- AuK2Na3O4 (space group C2/m), neutral potassium self-interstitial, simulation box of 30 atoms: vdW-DF2 net spin magnetization integrated over the cell 0.992 μ_B, largest atomic spin magnetic moment 0.383 μ_B
- Ba3ClInSe4 (space group I4/mcm), neutral chlorine vacancy, simulation box of 36 atoms: N12 (remark: doubtful: the result may owe much to the strain of another method's geometry) net spin magnetization integrated over the cell 0.249 μ_B, largest atomic spin magnetic moment 0.005 μ_B